Computed values

formula, symmetry, method, result
NbRh8, I4/mmm, r2SCAN+rVV10, net magnetic moment 0.00 μB/atom
MgRhBi, P4_2/mnm, r2SCAN+rVV10, volume 20.7 Å³/atom
Ba2Au3Si, Fmmm, r2SCAN+rVV10, volume 27.5 Å³/atom
monoclinic MgWO4, -, "MPB, on r2SCAN with the gap of HSE06", shortest wavelength at which a waveguide's dispersion is anomalous 612 nm
HgGa4As4Se, R3m, r2SCAN+rVV10, volume 23.6 Å³/atom
Mo4Ru, R-3m, DFT (r2SCAN), shear modulus 115 GPa; Young's modulus 303 GPa
RaCa2O3, P-3m1, Boltzmann equation in r2SCAN, "share of the lattice thermal conductivity that is tunnelling between modes at 300 K by the Boltzmann equation in r2SCAN 10.94 %; ratio of the best direction's lattice thermal conductivity to the worst's at 300 K by the Boltzmann equation in r2SCAN 1.37; lattice thermal conductivity in r2SCAN at 300 K in the worst direction 2.34 W/(m K); mean width of the phonons, as a share of their frequency, at 300 K by the Boltzmann equation in r2SCAN 4.85 %; mean lattice thermal conductivity at 300 K by the Boltzmann equation in r2SCAN 2.92 W/(m K)"
MnTi2S6, P-3m1, time-dependent r2SCAN, main peak of electron energy loss by TDDFT 21.7 eV